| compound | symmetry | case | functional | remark | result |
|---|---|---|---|---|---|
| Si(100)-(2×1), with one H on each dimer atom | - | band of the Mo-Si stretch of Si bonded to Mo and three Si (mixed with the motion of the slab's own bonds; one mode per cell) at the reacting site after the step Si-H* + Mo(NtBu)2(NMe2)2 → Si-Mo(NtBu)2(NMe2)* + HNMe2, 1.2 nm² cell | rev-vdW-DF2 | the product may have lower forms | harmonic wavenumber 376 cm-1 |
| monoclinic ZrO2 | P21/c | Nb on Zr's site next to interstitial F, charge +1, spin 1/2, about C1 symmetry, nucleus: O with 3 Zr at 2.07 to 2.17 Å and 1 O at 2.25 Å, 2.25 Å from the atom with the most spin | HSE06 hybrid DFT | a lower, rearranged state exists | principal ¹⁷O hyperfine value (smallest in size) -16.8 MHz; principal ¹⁷O hyperfine value (middle in size) -17.7 MHz; principal ¹⁷O hyperfine value (largest in size) -106 MHz; core-polarization part of the isotropic ¹⁷O hyperfine coupling 25.3 MHz |
| 4H-carborundum | P6₃mc | substitutional Ru on the Si site (RuSi), on the hexagonal site of Si, net spin 0 μB at charge 0 and 1 μB at charge -1 | HISS + one-dimensional multiphonon theory with HSE06 coupling | such values missed their lab check badly, and real capture can be far faster | direct multiphonon capture cross-section at 300 K (electron capture at charge 0) 2.2e-15 cm² |
| Si–N bond cleavage in Si(CH₃)(NH₂)₂-NHSiH₃ (a cluster model of SiCN) by H₂F₃⁻ in aqueous solution | - | 3 further explicit waters, etchant at 1 mol/L, associative path | ωB97M-V/SMD//B3LYP-D4 | this method missed its lab check | Gibbs energy of the reactant complex relative to the separated reactants (25 °C) -12.7 kJ/mol; Gibbs energy of the first transition state relative to the separated reactants (Si-F forms, 25 °C) 10.6 kJ/mol; Gibbs energy of the first intermediate relative to the separated reactants (adduct, 25 °C) -39.9 kJ/mol; Gibbs energy of the second transition state relative to the separated reactants (2 H transfers, 25 °C) -22.5 kJ/mol; Gibbs energy of the second intermediate relative to the separated reactants (adduct, 25 °C) -46.4 kJ/mol; Gibbs energy of the third transition state relative to the separated reactants (Si-F forms, 25 °C) -10.9 kJ/mol |